According to HISS, a near-interface Si vacancy, SiO2 on the polar faces of 4H SiC, model no. 3 (3.2 Å into 4H-SiC from interface 1 (Si face, (0001), 4H-SiC/SiO2), site bonded to 4 C) (remark: one site in one model; the same calculation in HSE06 missed its lab check) has a transition level above valence band of 4H-SiC (-1/-2) of 2.47 eV and a transition level above valence band of 4H-SiC (-2/-3) of 3.18 eV.